First-principles data

When heavily doped GaSb (F-43m) with 3.12% substitution of Sb by Ge ([Ge] = 5.5×10²⁰ cm⁻³) (r2SCAN+rVV10-optimized lattice of the undoped material, ordered uncharged dopants) is calculated with r²SCAN (remark: the same calculation in HSE06 missed its lab check), the spin-orbit-induced change in the Drude effective mass of the dopant-free host with the same number of holes in rigid bands is 27 %.
We ran HSE06-D3(BJ)//r2SCAN+rVV10 on the reaction O-Zr(NMe2)3* + O → O-Zr(NMe2)2(NMeCH2)* + OH (hydrogen abstraction by a radical; following O-H* + Zr(NMe2)4 → O-Zr(NMe2)3* + HNMe2; the grafted Zr is bonded to two O of the surface) on hydroxylated monoclinic ZrO$_{2}$(-111) surface bearing 4.5 bridging OH per nm² (computational cell spanning 1.33 nm^2) and found that its computed thin-slab band gap with surface states for the starting surface is 4.12 eV, its slab HOMO energy vs. vacuum before reaction is -5.58 eV, its slab LUMO energy relative to vacuum before the reaction step is -1.46 eV, its computed post-reaction bandgap of the thin slab with surface states included and any volatile product desorbed is 1.92 eV, its slab HOMO energy vs. vacuum after reaction (any gas-phase product removed) is -3.55 eV and its slab LUMO energy relative to vacuum after the reaction step (any gaseous product removed) is -1.64 eV.
When an O atom (bonded to 1 In and 3 Zn; 3.98 Å from the defect) at interstitial H (charge -1; as H on metal; nearest metals In at 1.8 Å, Zn at 1.8 Å, Zn at 2.8 Å, Zn at 2.9 Å and Zn at 3.0 Å) in In-Zn-O in the amorphous phase (In:Zn at. ratio 1:5) is calculated with LAK on r2SCAN geometries (remark: such values missed their lab check; a learned potential made the glass; usually not the lowest form at this charge), the oxygen-17 quadrupolar coupling C_Q is -2.29 MHz.
When Al(N(CH3)2)2Cl adsorbed on Al/Cu-terminated η2-CuAl(001) (axes b < c < a) is calculated with optB88-vdW//rev-vdW-DF2 (remark: the same calculation in rev-vdW-DF2 missed its lab check on binding energies), the harmonic-oscillator adsorption free energy at 10 Pa, 200 °C is -1.79 eV, the harmonic-oscillator adsorption free energy at 10 Pa, 300 °C is -1.46 eV and the harmonic-oscillator adsorption free energy at 10 Pa, 400 °C is -1.14 eV.
We ran HSE on Al on Si's site next to Au on Si's site in diamond cubic Si (Fd-3m) (in its lowest form at each charge) (remark: the spin is unsure) and found that its trap level E$_{t}$ − E$_{v}$ (+/0) is 0.16 eV, its pressure coefficient of ε(+1/0) − E$_{V}$ is 0 meV/GPa and its shift per unit pressure of the (+1/0) trap depth measured from the conduction band edge, E$_{C}$ − E$_{T}$ is -18 meV/GPa.
We ran r2SCAN+rVV10 on an N atom (in C4H13N2OSn; bonded to 2 C and Sn) of the adsorbed product of the step O-Sn(NMe2)3* + H2O → O-Sn(NMe2)2(OH)* + HNMe2 (earlier: Sn(NMe2)4 binds at O-H and loses NMe2 as HNMe2) on hydroxylated monoclinic HfO$_{2}$(-111) surface (2.3 terminal OH/nm², 2.3 bridging OH/nm²) (θ = 0.76 nm⁻²) (remark: the product may have lower forms) and found that its bonded N–C distance is 1.45 Å, its bonded N–Sn distance is 2.04 Å and its height along the surface normal, measured from the adsorbate-free slab's topmost heavy atom is 2.8 Å.
We ran r2SCAN+rVV10 on the removal of one surface atom as Ir(g) on Ir(100) surface carrying 3.4 adsorbed bromine atoms per nm², with no termination before adsorption (in-plane supercell area: 1.18 nm2) (remark: not checked against measurements; an upper bound) and found that its ΔE$_{removal}$ at the most favorable site found, with any ligands drawn from the surface is 7.79 eV.
We ran r2SCAN ΔSCF on r2SCAN+rVV10 geometries on an O atom (in CHO; bonded to C, and to Ge of the surface) of reacted CO (turned into CHO2 (with OH from the slab, on Ge)) on Ge(100)-(2×1), with one OH and one H on each dimer, and every OH on the same side of the row (coverage 0.78 per nm²) (remark: not checked against measurements; other products may be lower) and found that its O 1s core-electron binding energy shift (ΔCEBE) relative to O bound to C in an isolated CO molecule is -5.53 eV, its initial-state contribution to the oxygen 1s chemical shift from oxygen bonded to carbon in CO vapour is -1.54 eV and its final-state contribution to the O 1s core-level shift relative to O bonded to C in gas-phase CO is -3.99 eV.
When interstitial S diffusion in zinc-blende GaAs (path: the lowest for long-range travel, charge 0) is calculated with r²SCAN, the migration barrier is 0.77 eV.
We ran collision-limit rate theory on PBE0-D3(BJ)//ωB97X-D3(BJ) on the bimolecular oxidative-addition reaction between RhH(PF$_{3}$)$_{3}$(g) and SiH$_{2}$Cl$_{2}$(g) producing RhH$_{2}$(SiHCl$_{2}$)(PF$_{3}$)$_{3}$(g) (remark: the same calculation in ωB97M-V missed its lab check on rates; no saddle was found, and the real rate may be far lower; may be far slower at low pressure) and found that its common logarithm of an upper bound on the second-order rate coefficient in cm³ molecule⁻¹ s⁻¹ at 100 °C in the infinite-pressure limit is -9.6, its common logarithm of an upper bound on the second-order rate coefficient in cm³ molecule⁻¹ s⁻¹ at 200 °C in the infinite-pressure limit is -9.6, its common logarithm of an upper bound on the second-order rate coefficient in cm³ molecule⁻¹ s⁻¹ at 300 °C in the infinite-pressure limit is -9.5 and its common logarithm of an upper bound on the second-order rate coefficient in cm³ molecule⁻¹ s⁻¹ at 400 °C in the infinite-pressure limit is -9.5.
We ran DD-PBE0 on HSE06 geometries on C on O's site next to Sr on Hf's site in HfZrO4 (Pc) (polar orthorhombic phase, Hf and Zr in alternate (001) planes, charge -1, spin 1/2, on the O site with 2 Hf and 1 Zr at a mean 2.11 Å, about C1 symmetry, nucleus: Sr with 7 O at 2.36 to 3.06 Å and 1 C at 2.61 Å, part of the defect, 2.61 Å from the atom with the most spin) (remark: the isotropic part lacks core polarization) and found that its isotropic HFC of ⁸⁷Sr is 3.52 MHz and its axial hyperfine constant b(⁸⁷Sr) (with A∥ = a + 2b) is -0.71 MHz.
When the CsCl-type RuSi(110) slab with one Sc-for-Si substitution 4.2 Å below its Ru/Si-terminated surface is calculated with BEEF-vdW on rescaled rev-vdW-DF2 geometries (remark: the same calculation in rev-vdW-DF2 missed its lab check on pure metals), the substitution energy E$_{sub}$ (Sc on the Si site, elemental solid reference states) is -0.77 eV.